Calculated properties

According to rSCAN, a slab model of the (001) surface of potassium metal (roughly 8 Å in thickness, outermost K sites occupied by Cs) (remark: doubtful) has a density of states within about 0.2 eV of the Fermi level of 1.109 states/eV per atom.
At the GGA-PBEsol level, an ultrathin sheet of WSTe (remark: doubtful) shows an ionization potential of 5.7 eV.